Simulation summary

Ba₃In₂As₂P₂ in Cm
functional: r2SCAN meta-GGA
energy of formation: -1.01 eV per atom